Crystal & Space group & System & Theory & Remark & Result & measured \\
\hline
monoclinic tin germanide (SnGe) & Pm & - & DFT (PBEsol) & - & lattice parameter a 7.501 Å; b lattice parameter 4.323 Å; lattice parameter c 10.56 Å; volumetric mass density 5.566 g/cm3; average nearest-neighbor distance ⟨dNN⟩ 2.606 Å; β (conventional cell) 90.10 deg & - \\
hexagonal mercuric sulfide & P6_3mc & - & DFT (PBEsol) & - & lattice parameter a 4.164 Å; lattice parameter c 20.39 Å; volumetric mass density 7.569 g/cm3; average nearest-neighbor distance ⟨dNN⟩ 2.549 Å & HgS (phase not stated): density 8.1 g/cm³ \\
Ruddlesden-Popper Sr2MnO4 & - & (001) plane strained biaxially by +0.8% & DFT (PBE) & - & lattice parameter a 3.843 Å; lattice parameter c 12.55 Å; volumetric mass density 5.270 g/cm3; average nearest-neighbor distance ⟨dNN⟩ 2.101 Å; shortest O–neighbor distance in the first coordination shell 1.922 Å; longest O–neighbour distance in the first coordination sphere 1.955 Å & unstrained Sr2MnO4 (β, K2NiF4 type, I4/mmm): a = 3.787, c = 12.496 Å \\
fcc palladium & - & pressurized to 1.5 GPa & r2SCAN meta-GGA & - & lattice parameter a 3.901 Å; volumetric mass density 11.90 g/cm3; average nearest-neighbor distance ⟨dNN⟩ 2.759 Å; shortest Pd–neighbor distance in the first coordination shell 2.759 Å; longest Pd–neighbour distance in the first coordination sphere 2.759 Å; volume strain εV -0.786 % & Pd (cubic, Fm-3m) at ambient pressure: density 12.02 g/cm³ (293 K); Pd (fcc, Fm-3m) at ambient pressure: a = 3.89 Å \\
trigonal WMoSe2Te2 & P3m1 & (0001) plane strained biaxially by -0.5% & PBE+D3(BJ) & - & lattice parameter a 3.364 Å; lattice parameter c 13.20 Å; volumetric mass density 8.890 g/cm3; average nearest-neighbor distance ⟨dNN⟩ 2.594 Å; shortest Mo–neighbor distance in the first coordination shell 2.532 Å; longest Mo–neighbour distance in the first coordination sphere 2.703 Å & - \\
monoclinic NaP2BiSe6 & P2_1 & (001) plane strained biaxially by -0.5% & DFT (PBE) & - & lattice parameter a 7.013 Å; b lattice parameter 7.565 Å; lattice parameter c 10.08 Å; volumetric mass density 4.772 g/cm3; average nearest-neighbor distance ⟨dNN⟩ 2.360 Å; shortest Bi–neighbor distance in the first coordination shell 2.878 Å & - \\
wurtzite InN & P63mc & - & DFT (PBEsol) & - & lattice parameter a 3.539 Å; lattice parameter c 5.716 Å; volumetric mass density 6.901 g/cm3; average nearest-neighbor distance ⟨dNN⟩ 2.157 Å; minimum distance from In to any other atom 2.157 Å & a = 3.533, c = 5.693 Å (hexagonal), density 6810 kg/m³ (wurtzite, 300 K) \\
trigonal AgCuAl intermetallic & P3m1 & - & DFT (PBEsol) & - & lattice parameter a 2.808 Å; lattice parameter c 6.387 Å; volumetric mass density 7.554 g/cm3; average nearest-neighbor distance ⟨dNN⟩ 2.598 Å; shortest Cu–neighbor distance in the first coordination shell 2.538 Å; longest Cu–neighbour distance in the first coordination sphere 2.808 Å & - \\
cubic PbHfO3 & Pm-3m & - & DFT (PBEsol) & - & lattice parameter a 4.125 Å; volumetric mass density 10.26 g/cm3; average nearest-neighbor distance ⟨dNN⟩ 2.233 Å & - \\
orthorhombic Sn4SSe2Te & Pmm2 & - & DFT (PBEsol) & - & lattice parameter a 4.208 Å; b lattice parameter 6.009 Å; lattice parameter c 8.489 Å; volumetric mass density 6.130 g/cm3; average nearest-neighbor distance ⟨dNN⟩ 2.890 Å; shortest Sn–neighbor distance in the first coordination shell 2.791 Å & - \\
orthorhombic hafnium zirconium chromium nitride (HfZrCrN3) & Imm2 & - & DFT (PBEsol) & doubtful & lattice parameter a 3.038 Å; b lattice parameter 3.537 Å; lattice parameter c 11.90 Å; volumetric mass density 9.443 g/cm3; average nearest-neighbor distance ⟨dNN⟩ 1.981 Å; shortest Cr–neighbor distance in the first coordination shell 1.769 Å & - \\
MgSnN2 & P3m1 & -3% biaxial strain in the (0001) plane & DFT (PBE) & - & lattice parameter a 3.349 Å; lattice parameter c 5.700 Å; volumetric mass density 5.129 g/cm3; average nearest-neighbor distance ⟨dNN⟩ 2.042 Å; shortest Sn–neighbor distance in the first coordination shell 2.000 Å; longest Sn–neighbour distance in the first coordination sphere 2.128 Å & - \\